Computed values

crystal & case & theory & remark & energy change on dopant segregation from the middle of the slab (negative if energetically preferred) [eV per N] \\
\hline
slab model of the tetragonal HfO$_{2}$ (101) surface (P42/nmc, free-standing, 6 cation layers) & indexed on a 3.6 × 3.6 × 5.2 Å cell, bare, doped with 2 N for O and 1 O vacancy per 45 Å² cell, dopants in the second cation layer & PBEsol on r2SCAN+rVV10 geometries & the same calculation in r2SCAN+rVV10 missed its lab check; the doped film is only metastable; the doped film is only metastable with the dopants in the middle & -0.549 \\
free-standing (100) slab of polar orthorhombic (Pca21) Hf$_{0.5}$Zr$_{0.5}$O$_{2}$ with 6 cation layers & polar axis c, Hf and Zr in alternate planes, 1×2 cell, bare, doped with 2 N for O and 1 O vacancy per 51 Å² cell, dopants in the second cation layer at the face with the lower vacuum level before doping & PBEsol on r2SCAN+rVV10 geometries & the same calculation in r2SCAN+rVV10 missed its lab check; the doped film is only metastable with the dopants in the middle & -0.203 \\
free-standing (100) slab of polar orthorhombic (Pca21) ZrO$_{2}$ with 6 cation layers & polar axis c, 1×2 cell, bare, doped with 2 N for O and 1 O vacancy per 51 Å² cell, dopants in the second cation layer & r2SCAN on r2SCAN+rVV10 geometries & the same calculation in r2SCAN+rVV10 missed its lab check; the doped film is only metastable; the doped film is only metastable with the dopants in the middle & -0.208 \\